Simulation summary

crystal & case & method & shortest bond from adsorbate B to surface Co [Å] \\
\hline
B$_2$H$_6$ on the bare cobalt (0001) surface & coverage 1.19 per nm², reacted: split into B2H5 (on Co) and H (on Co), 2 B-H bonds opened & RPBE & 2.10 \\